Calculated properties

r2SCAN meta-GGA run on Ga1 Si2 Y6 (Immm) finished: density of states at the Fermi level = 0.64 per eV per atom
r2SCAN meta-GGA run on La2Pt6InB (R-3m) finished: per-atom electron population of the occupied La(5d) states = 2.0, occupied La 5d band center relative to the Fermi level = -3.30 eV, per-atom electron population of the occupied La(4f) states = 0.2, occupied La 4f band center relative to the Fermi level = -2.78 eV, per-atom electron population of the occupied Pt(5d) states = 8.9, occupied Pt 5d band center relative to the Fermi level = -3.65 eV
r2SCAN meta-GGA run on C4 Ta3 Ti1 (Pm-3m) (remark: metallic, and in good metals electrons carry most of the heat) finished: electron thermal conductivity k_e at 300 K (WF law) = 46 W/m-K, B/G = 1.39, longitudinal wave speed c_L = 7.22 km/s, S-wave velocity V_S = 4.38 km/s, Debye-averaged speed of sound = 4.84 km/s, Debye temp. = 650 K, minimum lattice thermal conductivity = 1.8 W/m-K
r2SCAN meta-GGA run on Ni15 Ta1 Zn4 (P4/mmm) finished: per-atom electron population of the occupied Ta(5d) states = 4.2, occupied Ta 5d band center relative to the Fermi level = -3.58 eV, per-atom electron population of the occupied Ni(3d) states = 8.9, occupied Ni 3d band center relative to the Fermi level = -1.95 eV, per-atom electron population of the occupied Zn(3d) states = 10, occupied Zn 3d band center relative to the Fermi level = -7.24 eV
r2SCAN+rVV10 shifted to the HSE06 gap run on Ra3 S8 V2 (R-3m) finished: static refractive index n(0) = 2.53, high-frequency dielectric constant = 6.42, optical constant n at 589 nm = 2.89, long-wavelength birefringence = 0.016, birefringence Δn at 589 nm = 0.058, direct absorption edge (α = 1 μm⁻¹) = 2.43 eV
r2SCAN + spin-orbit coupling run on HfFeIrAl (F-43m) finished: spin-orbit splitting energy Δ_0 of the valence band = 0.19 eV, hole-band spin splitting = 15 meV, spin splitting of the conduction band = 0.00 meV, spin-splitting coefficient α for conduction electrons = 0.24 eV Å
r2SCAN + spin-orbit coupling run on CeS3 (Cmcm) finished: hole-band spin splitting = 0.00 meV, valence-band linear Rashba/Dresselhaus spin-splitting coefficient = 0.00 eV Å, spin splitting of the conduction band = 0.00 meV, spin-splitting coefficient α for conduction electrons = 0.00 eV Å
r2SCAN+rVV10 run on Br2 Cl4 K2 Tc1 (C2/m) finished: mean atomic volume = 27.2 Å³ per atom
r2SCAN meta-GGA run on Rh2 Ru1 Zr3 (P4/mmm) finished: Im ε_inter at ħω = 3 eV = 14, Im ε_inter at ħω = 5 eV = 13
r2SCAN meta-GGA run on Co1 Ni1 Pd1 (C2/m) finished: logarithmic volume derivative of the magnetic moment = 0.38, bulk modulus = 200 GPa
r2SCAN+U shifted to the HSE06 gap run on Li2CeNpF8 (I-4) finished: direct absorption edge (α = 1 μm⁻¹) = 3.81 eV, calculated energy difference ΔE (absorption onset minus band gap) = 0.02 eV, direct absorption edge (α = 10 μm⁻¹) = 6.39 eV, direct optical absorption coefficient α at λ = 589 nm = 0.00 per μm, photovoltaic efficiency limit of a 0.5 μm film from direct optical transitions = 0.2 %
r2SCAN meta-GGA run on Al2 Ba3 O8 Y1 (P2/c) finished: net magnetization = 0.07 μ_B/atom
r2SCAN + spin-orbit coupling run on Ca3SnSi2O9 (P21/c) finished: electronic band gap at the r2SCAN+SOC level = 4.39 eV
r2SCAN meta-GGA run on La2RhCu4Ga3 (P-4m2) finished: ε_1 at 633 nm = -8.3, imaginary permittivity ε″ at 633 nm = 14
r2SCAN meta-GGA run on Au1 Ba2 Ga4 Pt3 (P-4m2) finished: density of states at the Fermi level = 0.53 per eV per atom
r2SCAN meta-GGA run on Mg1 O4 W1 (P2/c) finished: stiffness coefficient c46 = -12.4 GPa
r2SCAN meta-GGA run on Cr1 O24 P6 Sn3 (R3) finished: calculated smallest same-k valence-to-conduction gap with SOC = 0.90 eV
r2SCAN meta-GGA run on Sc1 Y2 Zn3 (P-3m1) finished: shear modulus of elasticity = 40.9 GPa, Young's modulus (Y) = 103 GPa, transverse contraction ratio = 0.26, ρ_calc = 5.45 g/cm^3, bulk modulus = 70.2 GPa, universal anisotropy index A^U = 0.59
r2SCAN+U shifted to the HSE06 gap run on Ca1 Ni2 O4 (Pbcm) finished: calculated energy difference ΔE (absorption onset minus band gap) = 0.16 eV, direct absorption edge (α = 10 μm⁻¹) = 1.95 eV, direct optical absorption coefficient α at λ = 589 nm = 12 per μm, photovoltaic efficiency limit of a 0.5 μm film from direct optical transitions = 24.8 %
r2SCAN+rVV10 run on Mg1 Mn3 Te4 (P-4m2) finished: electron effective mass in the ab plane = 1.3 m0, electron m* (∥ c) = 12 m0
r2SCAN meta-GGA run on YPt9Sn2 (P4/mmm) finished: principal EFG component V_zz at the Y site = 0.67 ×10²¹ V/m², η_Q(Y) = 0.00, principal EFG component V_zz at the Sn site = -0.48 ×10²¹ V/m², η_Q(Sn) = 0.00
r2SCAN meta-GGA run on In1 Rh2 Si2 (I4/mmm) finished: resistivity–mean free path product along the worst axis = 22.9 ×10⁻¹⁶ Ω m²
r2SCAN meta-GGA run on As1 Lu1 Pd1 (P-62m) finished: calculated E_gap = 0.00 eV
r2SCAN meta-GGA run on Ba5Ca4 (I4/mmm) finished: resistivity–mean free path product along the worst axis = 75.4 ×10⁻¹⁶ Ω m², current spin polarisation P = 2 %